DFT results

According to r²SCAN+rVV10, one Cl2 molecule in densified form of amorphous SiO₂ (at the saddle point of the hop through one cell's limiting aperture, a ring window of 8 Si and 8 O atoms, centered 2.12 Å from the closest atom of the undeformed glass, nearest contact Cl–O 2.65 Å) (remark: the glass is a bond-switching model; for the intact gas, which may also react with the glass; a lower path may be missing) has a highest harmonic frequency of the guest (host atoms fixed) of 570 1/cm, a 2nd highest harmonic normal-mode frequency of the gas species with the glass network fixed of 270 1/cm, an ω_harm of the guest (3rd highest mode, fixed host) of 260 1/cm, a 4th highest harmonic frequency of the guest (host atoms fixed) of 190 1/cm and a 5th highest harmonic frequency of the guest (host atoms fixed) of 180 1/cm.